Task: estimate the r2SCAN+rVV10 result for an Al atom (in C3H8AlO2; bonded to 2 O, and to 3 O of the surface) of the adsorbed product of the step O-AlMe(OiPr)* + H2O → O-Al(OH)(OiPr)* + CH4 (earlier: AlMe2(OiPr) monomer binds at O-H and loses Me as CH4) on hydroxylated α-Al₂O₃ (0001) facet with bridge-bonded OH at a surface concentration of 15.3/nm² (θ = 0.73 nm⁻²) (remark: the product may have lower forms).
Answer: shortest bond length Al-O 1.74 Å, longest bond length Al-O 1.81 Å, shortest bond length Al-O (to the surface) 1.77 Å, longest bond length Al-O (to the surface) 2.12 Å and height above the adsorbate-free surface's top heavy atom 1.2 Å